Simulation summary

formula; case; method; remark; NQCC C_Q for ¹⁷O [MHz]; quadrupole asymmetry parameter η
a-InGaZnO4 at a low density of 5.24 g/cm³; "O atom (bonded to 3 In; 3.97 Å from the defect) at interstitial H (charge -1; as a hydroxyl; nearest metals Zn at 2.4 Å, In at 2.6 Å, In at 3.0 Å, Ga at 3.2 Å and Ga at 3.2 Å)"; r²SCAN; "such values missed their lab check; a learned potential made the glass; metals trap two of the electrons, and in HSE06 such forms are almost never as stable as charge +1; includes a lasting rearrangement of the glass"; 5.52; 0.16